DFT results

Within PBEsol, the HgP₄ (010) surface (No. 14) (film thickness 7.8 Å) is found to have a surface energy per unit area of 0.71 J m⁻².